Calculated properties

## YAg8 (I4/mmm), (100) surface, 8.8 Å film
r²SCAN+SOC results
remark: doubtful: it includes the strain energy of another functional's geometry
specific surface energy: 0.99 J/m^2

## Ta5Mo3 (P4/mmm), (110) surface, 6.8 Å film
EAM (force field) results
specific surface energy: 2.09 J/m^2

## (001) tetragonal HgCd2 surface (I4/mmm, tetragonal), 17.3 Å thin film
TASK results
remark: doubtful
N(E) within ~0.2 eV of E_F: 0.400 states/eV per atom

## orthorhombic ordered In0.8Al0.2P0.6As0.4 (Imm2, orthorhombic), neutral antisite aluminum on the arsenic sublattice (Al_As), periodic cell with 30 atoms
r2SCAN meta-GGA results
mean outward relaxation of the nearest neighbours around the defect: 0.037 Å
maximum change in position of a host atom: 0.196 Å

## MgBi2O6 (P42/mnm), P substituting for O (site 2 of 2), 1 in 24
HSE06 hybrid DFT results
calculated energy gap between occupied and unoccupied states: 0.000 eV

## (100) tetragonal BaPd2SnSb surface (P4/nmm, tetragonal), 9.3 Å thin film
r2SCAN meta-GGA results
work function: 3.82 eV

## monoclinic CdSn5Se6 (C2/m, monoclinic)
DFT (PBEsol) results
shear modulus (VRH average): 24.62 GPa
Young's modulus E in the Hill approximation: 64.42 GPa
Hill-averaged Poisson ratio: 0.308
longitudinal wave velocity of the polycrystalline aggregate: 3.743 km/s
transverse acoustic velocity v_T in polycrystalline form: 1.971 km/s
elastic Debye temperature θ_D: 222.2 K

## PdAu14In (Amm2), neutral Pd-on-Au antisite (site 3 of 7), 32-atom cell, from the pure elements
r2SCAN meta-GGA results
energy of formation: -0.32 eV

## orthorhombic AlPt13Pd2 (Amm2, orthorhombic), near pair
r2SCAN meta-GGA results
N(E) within ~0.4 eV of E_F: 1.158 states/eV per atom
defect pairing energy (negative when pairing is favourable): 0.164 eV

## orthorhombic Au2AgIn2 (Pmmn, orthorhombic), neutral native indium interstitial (In_i), periodic cell with 30 atoms
r2SCAN meta-GGA results
maximum change in position of a host atom: 0.425 Å

## rhombohedral ordered Cd0.75Zn0.25Se0.75Te0.25 (R3m, rhombohedral), arsenic replacing tellurium (As_Te), 1/4 substitution
HSE06 hybrid DFT results
remark: doubtful: it includes the strain energy of another functional's geometry
substitution energy E_sub: 2.04 eV

## (11-20) hexagonal LuTeH surface (P-6m2, hexagonal), 7.7 Å thin film
HISS results
electron affinity: 3.24 eV

## Al4P3As (Amm2), neutral P-on-Al antisite (site 1 of 5), 32-atom cell
PBEsol+D3(BJ) results
calculated largest E_g near the Fermi energy: 0.567 eV
calculated energy gap between occupied and unoccupied states: 0.000 eV

## rhombohedral Fe4CoAl2 (R-3m, rhombohedral), mercury replacing aluminum (Hg_Al), 1/8 substitution
HSE06 hybrid DFT results
N(E) within ~0.4 eV of E_F: 0.338 states/eV per atom
spin polarization ratio near the Fermi energy: -31.20 %
total magnetization of the cell: 48.61 Bohr magnetons
largest local magnetic moment (spin contribution): 3.016 Bohr magnetons

## (100) tetragonal Mg4MnSTe4 surface (I-4, tetragonal), 14.7 Å thin film
r2SCAN meta-GGA results
calculated band gap: 1.35 eV

## (11-20) trigonal Cs3F2Cl surface (P-3m1, trigonal), 11.0 Å thin film
HSE06 hybrid DFT results
valence band maximum below the vacuum level: 5.96 eV

## (100) tetragonal ZnSb2 surface (P43212, tetragonal), 8.9 Å thin film
r²SCAN+D3(BJ) results
electron affinity: 3.99 eV

## CsCaBr3 (Cmcm), (100) surface, 8.6 Å film
HSE06 hybrid DFT results
specific surface energy: 0.26 J/m^2

## cubic GaAl6BN8 (F-43m, cubic), neutral antisite boron on the nitrogen sublattice (B_N) (next to 1 B), periodic cell with 32 atoms
optPBE-vdW results
remark: doubtful
calculated largest E_g near the Fermi energy: 0.371 eV

## K2NiF4-type strontium orthostannate (I4/mmm, tetragonal)
SevenNet-l3i5 (machine-learned potential) results
mean atomic volume: 15.4 Å3/atom

## tetragonal AuLi4 (I4/m, tetragonal)
DFT (PBEsol) results
calculated band gap: 0.00 eV

## (10-10) rhombohedral YNi2Ga surface (R-3m, rhombohedral), 11.8 Å thin film
HSE06 hybrid DFT results
work function: 3.57 eV

## (010) orthorhombic Zr6C2O surface (Pnnm, orthorhombic), 8.5 Å thin film
HSE06 hybrid DFT results
work function: 2.83 eV

## triclinic manganese pyrovanadate (P-1, triclinic), neutral missing vanadium atom (Va_V), 66-atom supercell, referenced to the pure elements
r²SCAN+rVV10 results
remark: doubtful: it includes the strain energy of another functional's geometry
energy of formation: 8.57 eV